Simulation summary

When the (001) surface plane of orthorhombic caesium triiodide (#62) (15.7-Å-thick slab) is calculated with MACE-MPA-0 (machine-learned potential), the γ_surf is 0.07 J m-2.
When the (11-20) surface plane of rhombohedral sodium niobium oxide (#161) (5.4-Å-thick slab) is calculated with PBEsol (remark: doubtful: it includes the strain energy of another functional's geometry), the γ_surf is 0.87 J m-2.
We ran r2SCAN on the (010) surface plane of monoclinic Co4ZrCaSi4 (#12) (3.8-Å-thick slab) (remark: doubtful: it includes the strain energy of another functional's geometry) and found that its γ_surf is 2.22 J m-2.
We ran PBE on the (001) surface plane of cubic cobalt metal (#227) (7.6-Å-thick slab) and found that its γ_surf is 2.42 J m-2. Experimentally, Co (phase not stated) has a mean surface energy of 2.282 J/m² (high temperature, printed temperature unit doubtful).